We ran r²SCAN on Rb2Al2Se3S in P1 (at 2 GPa) and found that its average volume per atom is 28.2 A^3/atom.